Simulation summary

crystal  system  theory  remark  core-level C 1s binding-energy shift (relative to C bonded to 3 H and N in gaseous MeNH2) [eV]  initial-state part of the C 1s shift (relative to C bonded to 3 H and N in gaseous MeNH2) [eV]  final-state (screening) part of the C 1s shift (relative to C bonded to 3 H and N in gaseous MeNH2) [eV]
α-cristobalite SiO2(101) with 4.9 Q³ silanols/nm²  C atom (in C7H20HfN3; bonded to 3 H and N; one of 3 alike) of the adsorbed product of the step O-Hf(NEtMe)3* + MeNH2 → O-Hf(NHMe)(NEtMe)2* + HNEtMe (earlier: Hf(NEtMe)4 binds at O-H and loses NEtMe as HNEtMe), coverage 0.61 per nm²  r2SCAN ΔSCF on r2SCAN+rVV10 geometries  not checked against measurements; the product may have lower forms  -0.77  0.49  -1.26